First-principles data

Formula & Space group & System & Functional & Remark & Result \\
\hline
a single Co adatom on Mo(110) with Ag in a quarter of its top layer & - & - & r²SCAN+rVV10 & this method missed its lab check on metal adatoms; functionals disagree on its spin; the added element's arrangement is assumed & adsorption energy relative to the free atom (negative = bound) -4.226 eV \\
the reactant complex of the gas-phase abstraction Ru(cymene)(chd) + OH → Ru(cyclo[CH2CHCHCHCHCH])(cymene) + H2O & - & doublet; chd: 1,3-cyclohexadiene, cymene: p-cymene & PBE0-D3(BJ)//ωB97X-D3(BJ) & not checked against measurements & enthalpy relative to the separated reactants at 298 K -140.7 kJ/mol \\
the gas-phase protolysis SnCl4 + CH3CH2OH → Sn(CH3CH2O)Cl3 + HCl & - & - & CCSD(T)//ωB97X-D3(BJ) & - & enthalpy change of the reaction at 298 K 40.3 kJ/mol \\
amorphous In-Ga-O with In:Ga = 3:1 & - & In atom (neighbours O at 2.05, 2.13, 2.21 and 2.33 Å; H at 1.79 Å; nearest metal In at 3.14 Å; 1.79 Å from the defect) at interstitial H (charge -1; as H on metal; nearest metals In at 1.8 Å, Ga at 2.1 Å, In at 2.7 Å, In at 2.9 Å and In at 3.3 Å) & LAK ΔSCF on r²SCAN geometries & not checked against measurements; a learned potential made the glass; usually not the lowest form at this charge; without the cell's charged background, about 0.2 eV higher per unit of positive charge & E_B(In 3d) − ⟨E_B(In 3d, defect-free film)⟩ -0.22 eV \\
TaCl5* + Si* → TaCl4* + SiCl* on Si-terminated TaSi2(10-12) with a Si precoverage of 11.8 per nm² & - & 1.53 nm² cell & optB88-vdW//rev-vdW-DF2 & the same calculation in rev-vdW-DF2 missed its lab check on clean surfaces' barriers; the surface itself rearranges; the clean surface was searched harder than the layer & change in apparent activation energy relative to the clean surface, both measured from the gas phase 0.10 eV \\
bare AlN(10-10) & - & surface N atom (bonded to 3 Al, and to Si of the adsorbate; level with the adsorbate-free surface's top heavy atom; one of 2 alike) beside reacted Si2H6 (split into H4Si2 (on N) and 2 × H (on Al)), coverage 1.08 per nm² & r²SCAN ΔSCF on r²SCAN+rVV10 geometries & its lab check passed, but had no case like this; other products may be lower & N 1s binding energy (referenced to the vacuum level of the adsorbate-free surface, calibrated to one measured line) 402.17 eV; N 1s relative binding energy (substrate line set to zero) 1.06 eV; N 1s CLS in the initial-state approximation, relative to the substrate peak 0.86 eV; final-state contribution to the N 1s core-level shift relative to the substrate peak 0.20 eV \\
wurtzite ZnO & P63mc & vanadium incorporated on the zinc sublattice, charge +1, spin 1, about C3v symmetry, nucleus: V with 4 O at 1.91 to 1.92 Å, part of the defect and with the most spin & PBEsol on HSE06 geometries & - & Voronoi spin population of the atom 1.668 electrons \\
amorphous In-Ga-O with In:Ga = 1:2 & - & Ga atom (bonded to 4 O; 3.37 Å from the defect) at interstitial H (charge -1; as H on metal; nearest metals Ga at 1.5 Å, Ga at 2.8 Å, Ga at 3.0 Å, Ga at 3.3 Å and In at 3.4 Å) & r²SCAN & such values missed their lab check; a learned potential made the glass; usually not the lowest form at this charge; the sign means little, as η is near 1 & C_Q(⁷¹Ga) 15.7 MHz; quadrupolar asymmetry parameter η_Q 0.92 \\
initially bare 4H-SiC(11-20), after adsorbing 18.6 F per nm² & - & reaction 1/2 F2(g) → F(surface), 1.07 nm² cell & HSE06//r²SCAN+rVV10 & r2SCAN+rVV10 missed its lab check on metals; a rebuilt layer, which a real surface needn't reach & ΔE_r averaged over coverage from 0 to this value -4.09 eV; ΔE_r averaged over the coverage interval starting at 14.9 nm⁻² and ending at this coverage -3.33 eV \\
a-In–Ga–Zn–O with cation ratio In:Ga:Zn = 2:1:1 & - & O atom (neighbours Ga at 1.80 Å (which has 4 O), In at 2.05 Å (6 O), In at 2.16 Å (6 O); 2.2 Å from the defect) at an O vacancy (charge +2; the missing O was bonded to 1 In and 2 Ga; nearest metals Ga at 2.3 Å, In at 2.5 Å, Ga at 2.6 Å, In at 3.1 Å and In at 3.6 Å), 1 eV broadening, energy scale calibrated to ZnO's measured peak & r²SCAN with a full core hole & not checked against measurements; a learned potential made the glass & peak absorption cross section at the oxygen K edge (1st peak out of 2) 1.08 Mb; absolute height of the 2nd of 2 peaks in the oxygen K-edge absorption spectrum 0.36 Mb \\
ordered Hf0.5Zr0.5O2 & Pc & tungsten-hydrogen pair (W_Hf–H_i), net spin 1 μB at charge -2 and 0 μB at charge -3, in a metastable form at charge -2 & HISS & this method missed its lab check & (3-/2-) CTL above the VBM 5.63 eV; (3-/2-) CTL below the CBM 0.86 eV \\
clean GaN(10-10), with one Si atom in the nearest like top site that isn't bonded to the site & - & reaction NH3(g) → NH2* + H* (dissociative adsorption; NH2 goes to the Ga atom and H to the N atom) at two bonded surface atoms (bare Ga and bare N), 1.32 nm² cell & r²SCAN+rVV10 & this method missed its lab check on barriers & apparent activation energy (TS relative to the separated reactants) -0.87 eV; barrier for the reverse reaction 1.24 eV \\
amorphous carbon hydrogenated to 36 at.% H (model composition C96H54) & - & reaction C=C + HBr → C(Br)-CH of one molecule with one C=C bond, at one 1.34 Å bond picked as typical, with the attacked C bonded to 1 H and 2 C, and the double bond's other C to 3 C at angles of 114° and 123° to the bond & r²SCAN on r²SCAN+rVV10 geometries & not checked against measurements; the glass is a bond-switching model; other bonds change too; the molecule is no longer intact at the start & energy of the molecular precursor state relative to the gas-phase molecule plus the empty glass 0.53 eV \\
reconstructed clean m-HfO2(001) surface, subsequently with O exchanged for 2 F (11.4 per nm²) & - & recoil ejection of HfF4 from the surface, kick along the outward normal to the group HfF4 as a whole with ligands that it shared with its neighbours, which has 2 Hf-O, 1 Hf-F and 4 F-Hf bonds to the surface and whose Hf lies 1.22 Å below the highest atom, 1.06 nm² cell at 0 K, one trajectory after a recoil of 19.1 eV & r²SCAN molecular dynamics & may be off, as the trajectory didn't conserve energy well & HfF4 kinetic energy perpendicular to the surface at 134.59 fs 4.50 eV; HfF4 kinetic energy perpendicular to the surface at 164.08 fs 3.35 eV; HfF4 kinetic energy perpendicular to the surface at 195.78 fs 2.46 eV; HfF4 kinetic energy perpendicular to the surface at 235.88 fs 2.17 eV; HfF4 kinetic energy perpendicular to the surface at 275.18 fs 1.98 eV; HfF4 kinetic energy perpendicular to the surface at 316.13 fs 1.74 eV \\
zinc-blende GaAs & F-43m & B on Ga's site next to O on As's site, charge 0, spin 1/2, about C3v symmetry, nucleus: Ga with 4 As at 2.44 to 2.49 Å, 3.9 Å from the atom with the most spin, mean of 6 alike & HSE & this charge is never the stable one & Voronoi spin population of the atom 0.007 electrons; atomic s spin population ρ_s (PAW sphere) 0.003 electrons; local p-channel spin population (PAW-sphere projection) 0.003 electrons \\
reaction Ru(EtCp)2* + O* → Ru(EtCp)* + cyclo[C(CH2CH3)(O)CHCHCHCH]* on Ru(0001) precovered with 7.5 O per nm² & - & 1.59 nm² cell & harmonic transition-state theory on optB88-vdW//rev-vdW-DF2 & the same calculation in rev-vdW-DF2 missed its lab check on clean surfaces' barriers; the path may rise further; only an estimate, as no saddle converged; may be too fast, as any rise to the separated fragments isn't counted & common logarithm of the rate constant of the forward reaction in s⁻¹ per site, at 200 °C and unit coverages -1.9; common logarithm of the rate constant of the forward reaction in s⁻¹ per site, at 300 °C and unit coverages 0.6; common logarithm of the rate constant of the forward reaction in s⁻¹ per site, at 400 °C and unit coverages 2.4 \\